Computed values

compound & space group & case & method & result \\
\hline
LiTlZrF₆ & P312, No. 149 & -1.5% biaxial strain parallel to (0001) & DFT-PBEsol & energy relative to the unstrained structure 1.273 meV atom⁻¹; average in-plane stress (tensile positive) -0.813 GPa \\
Hg₂ZnSeTe₂ & Imm2, No. 44 & uniaxially strained by -2.4% along [100] & DFT-r2SCAN & energy relative to the unstrained structure 2.717 meV atom⁻¹; uniaxial stress σ (positive in tension) -1.177 GPa \\
pyrite-type plumbic oxide & - & sheared by +4.5% between the [110] and [001] axes & r²SCAN+rVV10+SOC & energy relative to the unstrained structure 6.152 meV atom⁻¹; stress in shear 3.435 GPa \\
SnZrCl₆ & R3̄, No. 148 & +1.6% [0001] uniaxial strain, lateral dimensions fixed & PET-MAD-S 1.6 (machine-learned potential) & energy relative to the unstrained structure 0.732 meV atom⁻¹; uniaxial stress σ (positive in tension) 0.497 GPa \\